DFT results

compound & space group & theory & formation energy per atom [eV per atom] \\
\hline
KBaHgBi & F$\bar{4}$3m & DFT (PBE) & -0.6 \\